DFT results

optB88-vdW//rev-vdW-DF2 predicts that the reaction 7 AlH3(N(CH3)3)(g) + 4 Ti(CH3)Cl3(g) → Al3Ti(s) + 3 TiCl4(g) + 4 AlH2(CH3)(g) + 7 N(CH3)3(g) + 13/2 H2(g) (remark: this method missed its lab check, putting depositions too far uphill) has a ΔE_elec of reaction of 3.10 eV, a reaction Gibbs energy at 200 °C with all gaseous species at partial pressures of 1 bar of -3.26 eV, a reaction Gibbs energy at 300 °C with all gaseous species at partial pressures of 1 bar of -4.47 eV and a reaction Gibbs energy at 400 °C with all gaseous species at partial pressures of 1 bar of -5.68 eV.

r2SCAN on HSE06 geometries predicts that a complex of a missing Al atom and a Si-for-Al substitution in AlN (0 charge state, S = 1, near-C1 symmetry) has a combined contribution of all aluminum atoms to the net spin magnetisation of 0.01 electrons, a combined contribution of all nitrogen atoms to the net spin magnetisation of 1.99 electrons and a combined contribution of all silicon atoms to the net spin magnetisation of 0.00 electrons.